Simulation summary

osmium tetrachloride (OsCl4) (space group Cmmm, orthorhombic) by HISS -> calculated largest gap near EF 2.832 eV, calculated energy gap between occupied and unoccupied states 2.832 eV, maximum site-projected spin moment 1.352 μ_B
Ca2Pd4Ga3Si (space group P-4m2, tetragonal), platinum-on-palladium substitution (site 1 of 3), doped with 25% platinum by HSE06 hybrid DFT -> electronic density of states near the Fermi level (within about 0.4 eV) 0.368 states/eV per atom
Nb2WSe2S4 (space group Cm, monoclinic) by DFT-LDA -> calculated energy band gap 0.00 eV
PdPtPTe3 (space group C2/m, monoclinic) by HSE12 -> electronic density of states near the Fermi level (within about 0.4 eV) 0.252 states/eV per atom
CuNiO2 (space group C2/m, monoclinic) by r2SCAN+rVV10 (remark: doubtful) -> maximum site-projected spin moment 1.550 μ_B
PH4Br (space group P4/nmm), sheet, 2 layers by HISS -> calculated lowest direct bandgap 5.125 eV
Pt2SSe2Te (space group P21, monoclinic), 2D form, number of layers: 3 by r2SCAN+rVV10 (remark: doubtful) -> conduction band minimum below the vacuum level 4.99 eV
Cs2RbK2CuSb2 (space group R-3m, rhombohedral), neutral copper monovacancy, 32-atom supercell, elemental reference states by PET-OMat-S (machine-learned potential) -> formation enthalpy 0.42 eV
LiLa2FeO6 (space group R-3), Ge substituting for O, 1 in 24 by HISS (remark: not the ground state) -> calculated largest gap near EF 1.990 eV, calculated energy gap between occupied and unoccupied states 1.990 eV, total magnetization of the cell 16 μ_B, maximum site-projected spin moment 3.397 μ_B
LiRaAgAs2 (space group I-4m2, tetragonal), antimony-on-arsenic substitution, substituted fraction x = 1/10 by SOGGA11 -> electronic density of states near the Fermi level (within about 0.4 eV) 0.244 states/eV per atom
RbMgSb (100) (space group P4/nmm, tetragonal), 21.8-Å-thick slab by r2SCAN meta-GGA -> surface energy σ 0.45 J m⁻²
Na2MnSiO4 (space group Pc), neutral Mn interstitial, 32-atom cell by r2SCAN meta-GGA -> total magnetization of the cell 23.07 μ_B, maximum site-projected spin moment 4.157 μ_B